First-principles data

MgNi11 [C2/m] by r²SCAN => shear modulus 95.9 GPa, Young's modulus 247 GPa, Poisson ratio 0.29, density 8.53 g/cm³, hydrostatic bulk modulus 192 GPa, universal anisotropy index 0.97
TaOBrCl2 [C2/m] by r2SCAN+rVV10 shifted to the HSE06 gap => refractive index at long wavelengths 2.10, electronic permittivity 4.41, refractive index at 589 nm 2.20, birefringence at long wavelengths 0.134, birefringence at 589 nm 0.179, Abbe number 15